vdW-DF-cx predicts that KLiTe (space group P4/nmm) (+1% uniaxial strain along [001]) has an energy relative to the unstrained cell of 0.218 meV/atom and a uniaxial stress, positive in tension of 0.217 GPa. PBE+D3 gives AlBNP (space group No. 160) (+4.5% shear strain between [1-100] and [0001]) an energy relative to the unstrained cell of 6.134 meV/atom and a shear stress of 3.731 GPa.